Computed values

Task: estimate the HSE result for BaFeF₅ (space group C2/c).
Answer: computed energy gap 4.92 eV

Task: estimate the r²SCAN result for NiRuZnGe (space group F4̄3m).
Answer: abs. cross section per particle volume (small sphere in water, 400–700 nm) 17 μm²/μm³ and abs. cross section per particle volume (small sphere in water, 700–1350 nm) 6.7 μm²/μm³